## TaNbW2Co12 (space group P3m1), neutral W vacancy (site 2 of 2), 48-atom cell, from the pure elements
PET-OMat-S (machine-learned potential) results
E$_{form}$: 3.8 eV

## Al1 Cu2 In1 Te4(100) slab (space group No. 121), thickness t = 6.1 Å
optPBE-vdW results
remark: doubtful: it includes the strain energy of another functional's geometry
surface energy: 0.5 J/m²

## Sc2AsS (space group R-3m)
SevenNet-0 (machine-learned potential) results
remark: without LO-TO splitting
highest-frequency Γ mode without LO–TO splitting: 226 cm^-1

## TiMoCu (space group P4/nmm)
r²SCAN+D3(BJ) results
average volume per atom: 14 A^3/atom